Relaxed structures from a DFT study of Ru(tmm)(CO)3 adsorbed on Ru(10-15) precovered with 8.9 O per nm²

They can include metastable forms and reference structures, such as a clean host or a free molecule. Learned potentials proposed many of the starting structures, and made any amorphous part.

A slab (C7H6O18Ru101), relaxed in rev-vdW-DF2 with the first 50 atoms held:
132
Lattice="14.2115 0 0 -6.4626 11.9131 0 0 0 27.5" pbc="T T F"
Ru 7.378 0.919 6
Ru 6.086 3.301 6
Ru 4.793 5.684 6
Ru 3.501 8.067 6
Ru 2.208 10.449 6
Ru 0.273 0.148 6.134
Ru -1.02 2.53 6.134
Ru -2.312 4.913 6.134
Ru -3.605 7.296 6.134
Ru -4.897 9.678 6.134
Ru 4.793 1.058 6.803
Ru 3.501 3.441 6.803
Ru 2.208 5.824 6.803
Ru 0.916 8.206 6.803
Ru -0.377 10.589 6.803
Ru 11.899 0.287 6.937
Ru 10.607 2.67 6.937
Ru 9.314 5.053 6.937
Ru 8.022 7.435 6.937
Ru 6.729 9.818 6.937
Ru 2.208 1.198 7.607
Ru 0.916 3.581 7.607
Ru -0.377 5.963 7.607
Ru -1.669 8.346 7.607
Ru -2.962 10.729 7.607
Ru 9.314 0.427 7.741
Ru 8.022 2.81 7.741
Ru 6.729 5.192 7.741
Ru 5.437 7.575 7.741
Ru 4.144 9.957 7.741
Ru -0.377 1.338 8.41
Ru -1.669 3.72 8.41
Ru -2.962 6.103 8.41
Ru -4.254 8.485 8.41
Ru -5.547 10.868 8.41
Ru 6.729 0.567 8.544
Ru 5.437 2.949 8.544
Ru 4.144 5.332 8.544
Ru 2.852 7.714 8.544
Ru 1.559 10.097 8.544
Ru 11.25 1.477 9.214
Ru 9.957 3.86 9.214
Ru 8.665 6.242 9.214
Ru 7.372 8.625 9.214
Ru 6.08 11.008 9.214
Ru 4.144 0.706 9.348
Ru 2.852 3.089 9.348
Ru 1.559 5.471 9.348
Ru 0.267 7.854 9.348
Ru -1.026 10.237 9.348
Ru 8.678 1.614 10.011
Ru 7.381 4.028 9.999
Ru 6.083 6.378 9.981
Ru 4.803 8.777 10.006
Ru 3.476 11.157 9.99
Ru 0.25 3.215 10.109
Ru -1.036 5.623 10.118
Ru -2.319 7.971 10.115
Ru -3.631 10.393 10.109
Ru 1.572 0.852 10.161
Ru 6.071 1.749 10.803
Ru 4.772 4.128 10.815
Ru 3.482 6.516 10.84
Ru 13.164 0.961 10.933
Ru 10.586 5.74 10.913
Ru 9.331 8.149 10.935
Ru 2.176 8.903 10.85
Ru 7.97 10.494 10.909
Ru 0.895 11.28 10.862
Ru 11.916 3.333 10.99
Ru 0.936 6.702 11.646
Ru -1.647 11.467 11.65
Ru 10.574 1.165 11.733
Ru 3.446 1.853 11.659
Ru 9.312 3.525 11.668
Ru 2.218 4.273 11.666
Ru 8.064 5.869 11.746
Ru 6.757 8.288 11.701
Ru -0.343 9.069 11.65
Ru 5.397 10.665 11.76
Ru 0.885 2.023 12.378
Ru -0.41 4.409 12.384
Ru -3.005 9.196 12.365
Ru 8.092 1.278 12.502
Ru 6.785 3.635 12.47
Ru 5.382 5.982 12.54
Ru -1.769 6.755 12.487
Ru 4.156 8.45 12.484
Ru -4.395 11.54 12.454
Ru 2.789 10.793 12.625
Ru 11.181 4.555 13.149
O 7.032 6.868 13.134
Ru 9.935 7.057 13.218
Ru 12.459 2.261 13.316
O 1.243 3.741 13.339
O -0.047 6.123 13.301
O -1.392 8.55 13.279
Ru 8.731 9.277 13.251
O -2.685 10.943 13.272
Ru 7.326 11.563 13.267
Ru 5.546 1.559 13.415
Ru 4.235 3.856 13.398
Ru 3.036 6.201 13.358
Ru 1.669 8.566 13.38
Ru 0.324 10.99 13.393
O 3.624 2.008 13.691
C 5.77 10.125 13.687
O -0.048 1.447 14.044
O 7.333 2.393 13.961
Ru 11.22 0.034 14.105
O -2.693 6.207 14.192
O 5.503 9.03 14.226
O -5.227 11 14.246
O 4.645 5.435 14.413
O 0.656 9.574 14.632
O 5.932 0.173 14.674
O 2.345 7.333 14.696
O 9.244 8.068 14.658
H 9.091 3.812 14.82
C 3.218 10.904 14.818
C 10.161 4.003 14.947
H 9.215 1.589 15.16
C 10.97 2.823 15.213
C 10.28 1.536 15.411
C 12.37 2.948 15.424
H -1.42 3.951 15.537
H 10.374 4.856 15.603
C 5.71 11.638 15.738
O 2.765 10.525 15.823
H 12.911 2.165 15.958
H 10.384 1.197 16.452
O 6.232 11.427 16.741

A slab (C7H6O18Ru101), relaxed in rev-vdW-DF2 with the first 50 atoms held:
132
Lattice="14.2115 0 0 -6.4626 11.9131 0 0 0 27.5" pbc="T T F"
Ru 7.378 0.919 6
Ru 6.086 3.301 6
Ru 4.793 5.684 6
Ru 3.501 8.067 6
Ru 2.208 10.449 6
Ru 0.273 0.148 6.134
Ru -1.02 2.53 6.134
Ru -2.312 4.913 6.134
Ru -3.605 7.296 6.134
Ru -4.897 9.678 6.134
Ru 4.793 1.058 6.803
Ru 3.501 3.441 6.803
Ru 2.208 5.824 6.803
Ru 0.916 8.206 6.803
Ru -0.377 10.589 6.803
Ru 11.899 0.287 6.937
Ru 10.607 2.67 6.937
Ru 9.314 5.053 6.937
Ru 8.022 7.435 6.937
Ru 6.729 9.818 6.937
Ru 2.208 1.198 7.607
Ru 0.916 3.581 7.607
Ru -0.377 5.963 7.607
Ru -1.669 8.346 7.607
Ru -2.962 10.729 7.607
Ru 9.314 0.427 7.741
Ru 8.022 2.81 7.741
Ru 6.729 5.192 7.741
Ru 5.437 7.575 7.741
Ru 4.144 9.957 7.741
Ru -0.377 1.338 8.41
Ru -1.669 3.72 8.41
Ru -2.962 6.103 8.41
Ru -4.254 8.485 8.41
Ru -5.547 10.868 8.41
Ru 6.729 0.567 8.544
Ru 5.437 2.949 8.544
Ru 4.144 5.332 8.544
Ru 2.852 7.714 8.544
Ru 1.559 10.097 8.544
Ru 11.25 1.477 9.214
Ru 9.957 3.86 9.214
Ru 8.665 6.242 9.214
Ru 7.372 8.625 9.214
Ru 6.08 11.008 9.214
Ru 4.144 0.706 9.348
Ru 2.852 3.089 9.348
Ru 1.559 5.471 9.348
Ru 0.267 7.854 9.348
Ru -1.026 10.237 9.348
Ru 8.682 1.616 10.013
Ru 7.383 4.024 9.994
Ru 6.082 6.382 9.987
Ru 4.821 8.785 10.007
Ru 3.508 11.151 10.013
Ru 0.252 3.215 10.103
Ru -1.044 5.623 10.116
Ru -2.321 7.968 10.117
Ru -3.63 10.393 10.108
Ru 1.573 0.854 10.158
Ru 6.068 1.749 10.792
Ru 4.768 4.134 10.813
Ru 3.484 6.512 10.798
Ru 2.176 8.908 10.802
Ru 13.172 0.968 10.921
Ru 10.582 5.723 10.921
Ru 9.316 8.155 10.931
Ru 7.96 10.495 10.92
Ru 0.88 11.277 10.859
Ru 11.888 3.389 10.988
Ru 2.227 4.263 11.643
Ru -1.64 11.461 11.647
Ru 10.565 1.144 11.743
Ru 3.467 1.853 11.659
Ru 9.316 3.526 11.673
Ru 8.056 5.867 11.74
Ru 0.934 6.689 11.66
Ru 6.754 8.282 11.729
Ru -0.367 9.063 11.653
Ru 5.422 10.611 11.89
Ru 0.903 2.036 12.371
Ru -0.384 4.43 12.384
Ru -2.999 9.168 12.367
Ru -4.377 11.536 12.449
Ru 8.081 1.269 12.499
Ru 6.771 3.638 12.459
Ru 5.375 5.984 12.545
Ru -1.751 6.722 12.506
Ru 4.055 8.42 12.479
Ru 2.817 10.847 12.514
Ru 12.548 2.19 13.142
O 7.017 6.845 13.14
Ru 9.945 7.026 13.189
Ru 7.351 11.707 13.25
O 1.28 3.762 13.322
Ru 11.184 4.42 13.327
O -0.016 6.132 13.344
Ru 3.017 6.298 13.336
O -1.379 8.523 13.293
Ru 1.711 8.55 13.327
Ru 8.751 9.253 13.252
O -2.677 10.919 13.265
Ru 5.526 1.573 13.399
Ru 4.248 3.81 13.375
Ru 0.358 10.99 13.396
O 3.592 1.967 13.689
C 5.927 10.158 13.842
O 7.311 2.395 13.95
O -0.012 1.554 14.098
Ru 11.168 0.129 14.209
O -2.72 6.202 14.186
O -5.251 11.004 14.214
O 4.544 5.404 14.386
O 3.335 7.991 14.382
O 5.917 0.157 14.636
O 9.228 8.032 14.649
O 0.838 9.601 14.616
O 6.096 9.294 14.652
H 8.666 3.969 14.821
C 9.711 4.224 14.997
H 9.105 1.689 15.075
C 10.642 3.165 15.204
C 3.501 10.972 15.243
C 10.17 1.756 15.322
C 12.016 3.544 15.275
H -1.432 2.784 15.472
H 9.888 5.18 15.498
H -1.916 4.536 15.643
C 12.323 0.198 15.722
O 2.953 10.465 16.12
H 10.269 1.498 16.39
O 12.934 0.216 16.697

A slab (C7H6O18Ru101), relaxed in rev-vdW-DF2 with the first 50 atoms held:
132
Lattice="14.2115 0 0 -6.4626 11.9131 0 0 0 27.5" pbc="T T F"
Ru 7.378 0.919 6
Ru 6.086 3.301 6
Ru 4.793 5.684 6
Ru 3.501 8.067 6
Ru 2.208 10.449 6
Ru 0.273 0.148 6.134
Ru -1.02 2.53 6.134
Ru -2.312 4.913 6.134
Ru -3.605 7.296 6.134
Ru -4.897 9.678 6.134
Ru 4.793 1.058 6.803
Ru 3.501 3.441 6.803
Ru 2.208 5.824 6.803
Ru 0.916 8.206 6.803
Ru -0.377 10.589 6.803
Ru 11.899 0.287 6.937
Ru 10.607 2.67 6.937
Ru 9.314 5.053 6.937
Ru 8.022 7.435 6.937
Ru 6.729 9.818 6.937
Ru 2.208 1.198 7.607
Ru 0.916 3.581 7.607
Ru -0.377 5.963 7.607
Ru -1.669 8.346 7.607
Ru -2.962 10.729 7.607
Ru 9.314 0.427 7.741
Ru 8.022 2.81 7.741
Ru 6.729 5.192 7.741
Ru 5.437 7.575 7.741
Ru 4.144 9.957 7.741
Ru -0.377 1.338 8.41
Ru -1.669 3.72 8.41
Ru -2.962 6.103 8.41
Ru -4.254 8.485 8.41
Ru -5.547 10.868 8.41
Ru 6.729 0.567 8.544
Ru 5.437 2.949 8.544
Ru 4.144 5.332 8.544
Ru 2.852 7.714 8.544
Ru 1.559 10.097 8.544
Ru 11.25 1.477 9.214
Ru 9.957 3.86 9.214
Ru 8.665 6.242 9.214
Ru 7.372 8.625 9.214
Ru 6.08 11.008 9.214
Ru 4.144 0.706 9.348
Ru 2.852 3.089 9.348
Ru 1.559 5.471 9.348
Ru 0.267 7.854 9.348
Ru -1.026 10.237 9.348
Ru 8.686 1.61 10.01
Ru 7.377 4.012 9.993
Ru 6.084 6.389 10.008
Ru 4.782 8.782 9.991
Ru 3.501 11.146 10.01
Ru 1.565 0.854 10.137
Ru 0.286 3.225 10.12
Ru -1.048 5.615 10.116
Ru -2.325 7.969 10.131
Ru -3.629 10.384 10.126
Ru 6.063 1.725 10.812
Ru 4.776 4.126 10.815
Ru 3.484 6.52 10.794
Ru 2.189 8.9 10.818
Ru 13.17 0.981 10.908
Ru 10.595 5.728 10.944
Ru 7.993 10.486 10.929
Ru 0.889 11.276 10.851
Ru 11.862 3.372 10.956
Ru 9.256 8.163 10.966
Ru 3.557 1.894 11.634
Ru 2.176 4.264 11.642
Ru 10.57 1.136 11.737
Ru 9.335 3.497 11.667
Ru 0.945 6.662 11.673
Ru 6.717 8.284 11.653
Ru -0.366 9.05 11.662
Ru -1.632 11.457 11.683
Ru 7.973 5.888 11.782
Ru 5.418 10.613 11.847
Ru -0.388 4.39 12.324
Ru 0.844 2.097 12.384
Ru -3.04 9.152 12.398
Ru -4.298 11.483 12.441
Ru 8.078 1.267 12.484
Ru 6.789 3.753 12.505
Ru 5.495 5.956 12.509
Ru -1.711 6.708 12.487
Ru 4.107 8.392 12.477
Ru 2.822 10.853 12.526
Ru 12.591 2.188 13.133
O 2.494 1.406 13.233
Ru 9.962 6.947 13.161
Ru 7.335 11.763 13.2
Ru 11.182 4.375 13.32
O 0.005 6.033 13.345
O -1.382 8.493 13.299
Ru 1.743 8.55 13.34
O -2.637 10.857 13.316
Ru 4.165 3.855 13.36
Ru 3.021 6.237 13.405
Ru 0.368 10.972 13.393
Ru 5.569 1.492 13.456
Ru 8.508 8.99 13.45
O 7.107 5.453 13.581
O 2.269 4.465 13.695
C 6.079 10.225 13.762
O 7.279 2.397 13.904
O 0.011 1.597 14.149
O -5.323 10.77 14.061
Ru 11.24 0.059 14.19
O -2.724 6.178 14.151
O 3.431 7.866 14.353
O 8.705 7.494 14.522
O 6.457 9.295 14.485
O 0.888 9.579 14.635
O 5.947 0.063 14.714
O 4.53 2.63 14.676
H 8.671 3.909 14.813
H 9.147 1.616 15.014
C 9.715 4.163 14.986
C 10.659 3.114 15.191
C 3.572 10.869 15.195
C 10.205 1.695 15.288
C 12.023 3.518 15.283
H -1.409 2.776 15.484
H 9.881 5.118 15.491
C 12.365 0.163 15.729
H -1.938 4.516 15.654
O 3.061 10.323 16.073
H 10.28 1.429 16.356
O 12.969 0.191 16.707

A slab (C7H6O18Ru101), relaxed in rev-vdW-DF2 with the first 50 atoms held:
132
Lattice="14.2115 0 0 -6.4626 11.9131 0 0 0 27.5" pbc="T T F"
Ru 7.378 0.919 6
Ru 6.086 3.301 6
Ru 4.793 5.684 6
Ru 3.501 8.067 6
Ru 2.208 10.449 6
Ru 0.273 0.148 6.134
Ru -1.02 2.53 6.134
Ru -2.312 4.913 6.134
Ru -3.605 7.296 6.134
Ru -4.897 9.678 6.134
Ru 4.793 1.058 6.803
Ru 3.501 3.441 6.803
Ru 2.208 5.824 6.803
Ru 0.916 8.206 6.803
Ru -0.377 10.589 6.803
Ru 11.899 0.287 6.937
Ru 10.607 2.67 6.937
Ru 9.314 5.053 6.937
Ru 8.022 7.435 6.937
Ru 6.729 9.818 6.937
Ru 2.208 1.198 7.607
Ru 0.916 3.581 7.607
Ru -0.377 5.963 7.607
Ru -1.669 8.346 7.607
Ru -2.962 10.729 7.607
Ru 9.314 0.427 7.741
Ru 8.022 2.81 7.741
Ru 6.729 5.192 7.741
Ru 5.437 7.575 7.741
Ru 4.144 9.957 7.741
Ru -0.377 1.338 8.41
Ru -1.669 3.72 8.41
Ru -2.962 6.103 8.41
Ru -4.254 8.485 8.41
Ru -5.547 10.868 8.41
Ru 6.729 0.567 8.544
Ru 5.437 2.949 8.544
Ru 4.144 5.332 8.544
Ru 2.852 7.714 8.544
Ru 1.559 10.097 8.544
Ru 11.25 1.477 9.214
Ru 9.957 3.86 9.214
Ru 8.665 6.242 9.214
Ru 7.372 8.625 9.214
Ru 6.08 11.008 9.214
Ru 4.144 0.706 9.348
Ru 2.852 3.089 9.348
Ru 1.559 5.471 9.348
Ru 0.267 7.854 9.348
Ru -1.026 10.237 9.348
Ru 8.672 1.608 10.03
Ru 7.376 4.022 9.998
Ru 6.082 6.378 9.985
Ru 4.81 8.762 10
Ru 3.507 11.141 10.009
Ru 1.574 0.851 10.144
Ru 0.274 3.232 10.099
Ru -1.049 5.627 10.096
Ru -2.32 7.972 10.118
Ru -3.63 10.392 10.108
Ru 6.07 1.753 10.8
Ru 4.783 4.136 10.808
Ru 3.497 6.516 10.802
Ru 2.175 8.893 10.805
Ru 13.143 0.972 10.904
Ru 10.581 5.745 10.915
Ru 9.323 8.161 10.946
Ru 7.97 10.507 10.921
Ru 0.878 11.292 10.88
Ru 11.897 3.333 10.96
Ru 0.924 6.67 11.644
Ru 10.603 1.141 11.708
Ru 3.428 1.854 11.658
Ru 9.319 3.518 11.667
Ru 2.124 4.227 11.65
Ru 8.058 5.857 11.749
Ru -0.36 9.065 11.666
Ru -1.636 11.475 11.662
Ru 6.763 8.254 11.797
Ru 5.466 10.653 11.819
Ru 0.77 2.045 12.341
Ru -0.409 4.424 12.3
Ru -2.99 9.193 12.381
Ru -4.367 11.546 12.44
Ru 6.797 3.648 12.467
Ru -1.77 6.778 12.507
Ru 4.1 8.428 12.546
Ru 2.83 10.823 12.507
Ru 8.165 1.238 12.558
Ru 5.414 5.943 12.581
Ru 11.162 4.553 13.14
O 7.073 6.766 13.205
Ru 9.931 7.082 13.225
Ru 7.357 11.811 13.239
Ru 12.508 2.329 13.323
Ru 4.142 3.812 13.341
O -0.038 6.073 13.318
Ru 1.726 8.501 13.318
O -1.359 8.565 13.32
Ru 8.74 9.297 13.255
O -2.675 10.942 13.282
Ru 5.53 1.606 13.383
Ru 3.007 6.225 13.41
C 5.784 9.226 13.412
Ru 0.367 11.002 13.416
O 3.601 1.913 13.677
O 2.211 4.437 13.692
O 7.332 2.39 13.927
O 0.024 1.661 14.13
Ru 11.024 0.205 14.162
O -2.702 6.196 14.191
O -5.274 11.071 14.186
O 4.635 5.399 14.41
O 3.349 7.88 14.377
O 6.188 9.192 14.546
O 5.932 0.179 14.631
O 0.916 9.619 14.595
O 9.289 8.112 14.674
H 9.033 3.764 14.797
C 10.091 4.01 14.925
C 3.584 10.886 15.219
C 10.941 2.891 15.3
C 12.347 3.085 15.418
C 5.979 11.744 15.373
H -1.49 4.112 15.475
H 10.25 4.909 15.535
H 9.236 1.623 15.615
C 10.332 1.605 15.648
H -1.276 2.358 15.98
O 3.157 10.256 16.086
O 6.594 11.562 16.339
H 10.68 1.258 16.631

A slab (C7H6O18Ru101), relaxed in rev-vdW-DF2 with the first 50 atoms held:
132
Lattice="14.2115 0 0 -6.4626 11.9131 0 0 0 27.5" pbc="T T F"
Ru 7.378 0.919 6
Ru 6.086 3.301 6
Ru 4.793 5.684 6
Ru 3.501 8.067 6
Ru 2.208 10.449 6
Ru 0.273 0.148 6.134
Ru -1.02 2.53 6.134
Ru -2.312 4.913 6.134
Ru -3.605 7.296 6.134
Ru -4.897 9.678 6.134
Ru 4.793 1.058 6.803
Ru 3.501 3.441 6.803
Ru 2.208 5.824 6.803
Ru 0.916 8.206 6.803
Ru -0.377 10.589 6.803
Ru 11.899 0.287 6.937
Ru 10.607 2.67 6.937
Ru 9.314 5.053 6.937
Ru 8.022 7.435 6.937
Ru 6.729 9.818 6.937
Ru 2.208 1.198 7.607
Ru 0.916 3.581 7.607
Ru -0.377 5.963 7.607
Ru -1.669 8.346 7.607
Ru -2.962 10.729 7.607
Ru 9.314 0.427 7.741
Ru 8.022 2.81 7.741
Ru 6.729 5.192 7.741
Ru 5.437 7.575 7.741
Ru 4.144 9.957 7.741
Ru -0.377 1.338 8.41
Ru -1.669 3.72 8.41
Ru -2.962 6.103 8.41
Ru -4.254 8.485 8.41
Ru -5.547 10.868 8.41
Ru 6.729 0.567 8.544
Ru 5.437 2.949 8.544
Ru 4.144 5.332 8.544
Ru 2.852 7.714 8.544
Ru 1.559 10.097 8.544
Ru 11.25 1.477 9.214
Ru 9.957 3.86 9.214
Ru 8.665 6.242 9.214
Ru 7.372 8.625 9.214
Ru 6.08 11.008 9.214
Ru 4.144 0.706 9.348
Ru 2.852 3.089 9.348
Ru 1.559 5.471 9.348
Ru 0.267 7.854 9.348
Ru -1.026 10.237 9.348
Ru 8.665 1.619 9.982
Ru 7.389 3.992 10.003
Ru 6.089 6.387 10.014
Ru 4.802 8.769 10.033
Ru 3.515 11.16 10.02
Ru 1.541 0.829 10.11
Ru 0.239 3.23 10.121
Ru -1.011 5.606 10.135
Ru -2.31 8.011 10.145
Ru -3.628 10.361 10.118
Ru 6.069 1.754 10.822
Ru 4.73 4.114 10.821
Ru 3.483 6.517 10.791
Ru 2.2 8.899 10.78
Ru 0.886 11.297 10.807
Ru 13.153 0.988 10.948
Ru 11.894 3.404 10.915
Ru 9.291 8.114 10.923
Ru 8.003 10.482 10.948
Ru 10.561 5.73 10.951
Ru 2.226 4.304 11.637
Ru 0.882 6.648 11.62
Ru 10.645 1.119 11.735
Ru 3.517 1.93 11.672
Ru 9.295 3.536 11.729
Ru 8.016 5.844 11.698
Ru -0.432 8.997 11.668
Ru -1.665 11.424 11.658
Ru 6.758 8.243 11.812
Ru 5.394 10.678 11.821
Ru -1.705 6.766 12.314
Ru 0.878 1.956 12.397
Ru 6.657 3.748 12.439
Ru -0.406 4.458 12.401
Ru -2.991 9.161 12.393
Ru -4.341 11.591 12.41
Ru 5.434 6.073 12.485
Ru 2.904 10.708 12.463
Ru 7.987 1.253 12.553
Ru 4.161 8.468 12.68
O 9.655 2.145 13.139
Ru 12.614 2.062 13.219
Ru 11.153 4.656 13.245
Ru 9.932 6.897 13.222
Ru 8.573 9.439 13.247
Ru 5.63 1.434 13.341
O 1.211 3.74 13.288
Ru 2.855 6.328 13.316
Ru 1.633 8.472 13.254
O -2.666 10.891 13.32
Ru 7.338 11.71 13.315
O 2.526 1.379 13.354
Ru 4.274 3.9 13.4
Ru 0.337 11.069 13.383
O 5.825 7.704 13.561
O 4.485 10.243 13.606
O 9.305 5.117 13.66
O -0.118 9.217 13.756
O -1.485 3.936 14.037
O -3.994 8.583 14.056
O 7.243 0.726 14.409
O 4.95 2.634 14.644
O 3.379 5.138 14.623
O 7.766 10.338 14.647
O 12.877 0.914 14.651
H 1.805 2.931 15.548
O 0.197 6.365 15.481
H 0.597 1.638 16.11
C 0.142 5.497 16.248
C 1.204 2.512 16.355
O 11.446 3.129 16.784
C -1.707 3.487 17.07
H 2.896 4.404 17.188
Ru 0.067 4.079 17.52
C 1.633 2.704 17.708
C 2.274 3.961 17.967
H 0.094 1.386 18.513
C 0.702 2.27 18.709
H 2.527 4.222 18.996
C -0.416 5.162 19.031
H 0.912 2.487 19.757
O -0.672 5.794 19.96

A slab (C7H6O18Ru101), relaxed in rev-vdW-DF2 with the first 50 atoms held:
132
Lattice="14.2115 0 0 -6.4626 11.9131 0 0 0 27.5" pbc="T T F"
Ru 7.378 0.919 6
Ru 6.086 3.302 6
Ru 4.793 5.684 6
Ru 3.501 8.067 6
Ru 2.208 10.449 6
Ru 0.273 0.148 6.134
Ru -1.02 2.53 6.134
Ru -2.312 4.913 6.134
Ru -3.605 7.296 6.134
Ru -4.897 9.678 6.134
Ru 4.793 1.058 6.804
Ru 3.501 3.441 6.804
Ru 2.208 5.824 6.804
Ru 0.916 8.206 6.804
Ru -0.377 10.589 6.804
Ru 11.899 0.288 6.937
Ru 10.607 2.67 6.937
Ru 9.314 5.053 6.937
Ru 8.022 7.435 6.937
Ru 6.729 9.818 6.937
Ru 2.208 1.198 7.607
Ru 0.916 3.581 7.607
Ru -0.377 5.963 7.607
Ru -1.669 8.346 7.607
Ru -2.962 10.728 7.607
Ru 9.314 0.427 7.741
Ru 8.022 2.81 7.741
Ru 6.729 5.192 7.741
Ru 5.437 7.575 7.741
Ru 4.144 9.958 7.741
Ru -0.377 1.338 8.41
Ru -1.669 3.72 8.41
Ru -2.962 6.103 8.41
Ru -4.254 8.485 8.41
Ru -5.547 10.868 8.41
Ru 6.729 0.567 8.544
Ru 5.437 2.949 8.544
Ru 4.144 5.332 8.544
Ru 2.852 7.714 8.544
Ru 1.559 10.097 8.544
Ru 11.25 1.477 9.214
Ru 9.957 3.86 9.214
Ru 8.665 6.242 9.214
Ru 7.372 8.625 9.214
Ru 6.08 11.008 9.214
Ru 4.144 0.706 9.348
Ru 2.852 3.089 9.348
Ru 1.559 5.471 9.348
Ru 0.267 7.854 9.348
Ru -1.026 10.237 9.348
Ru 8.684 1.618 10.021
Ru 7.391 4.021 10.02
Ru 6.077 6.372 9.971
Ru 4.806 8.763 10.004
Ru 3.514 11.144 10.016
Ru 1.558 0.869 10.137
Ru 0.247 3.223 10.114
Ru -1.036 5.595 10.11
Ru -2.347 8.006 10.127
Ru -3.609 10.357 10.133
Ru 6.06 1.737 10.804
Ru 4.771 4.145 10.801
Ru 3.48 6.508 10.824
Ru 2.149 8.901 10.799
Ru 0.889 11.264 10.802
Ru 13.17 0.992 10.948
Ru 11.869 3.336 10.931
Ru 10.593 5.753 10.941
Ru 9.308 8.167 10.927
Ru 7.966 10.503 10.936
Ru 2.227 4.294 11.642
Ru -1.659 11.45 11.623
Ru 3.459 1.881 11.683
Ru 8.057 5.886 11.738
Ru 0.932 6.682 11.655
Ru 6.705 8.267 11.699
Ru -0.348 9.084 11.692
Ru 5.443 10.596 11.736
Ru 10.622 1.096 11.802
Ru 9.279 3.519 11.792
Ru -4.347 11.569 12.343
Ru 0.898 2.005 12.393
Ru -0.5 4.451 12.439
Ru -1.697 6.787 12.394
Ru 4.085 8.477 12.425
Ru 6.803 3.536 12.484
Ru -3.024 9.152 12.491
Ru 2.818 10.841 12.533
Ru 8.139 1.328 12.586
Ru 5.402 6.034 12.56
Ru 12.52 2.232 13.17
Ru 11.211 4.618 13.175
Ru 10.009 6.841 13.214
O 7.077 6.919 13.157
Ru 7.383 11.702 13.208
Ru 5.458 1.515 13.343
O 1.205 3.763 13.283
O -0.066 6.151 13.343
Ru 3.041 6.182 13.34
Ru 1.671 8.732 13.327
Ru 8.48 9.425 13.255
O -2.732 10.993 13.28
Ru 4.305 3.848 13.368
O -1.331 8.521 13.358
Ru 0.378 11.004 13.354
O 9.755 0.565 13.573
O 8.389 3.088 13.598
O 6.607 9.988 13.63
O 3.57 2.059 13.744
O -0.069 1.477 14.102
O -4.207 8.657 14.107
O 4.65 5.453 14.396
O 6.001 0.166 14.602
O 10.357 5.52 14.591
O 2.243 7.463 14.563
O 11.806 2.569 15.386
H 1.178 3.467 15.713
H 1.378 5.29 15.982
C 12.331 3.288 16.153
O -1.721 7.168 16.172
C 1.057 4.324 16.377
C -1.486 6.126 16.593
Ru -0.975 4.419 17.352
H 0.545 2.004 17.6
C 1.048 4.116 17.794
C 0.432 2.893 18.222
H 1.059 6.251 18.234
C 0.722 5.272 18.577
C -2.286 4.404 18.77
H 0.287 2.717 19.289
O 11.168 4.382 19.635
H 0.579 5.161 19.652
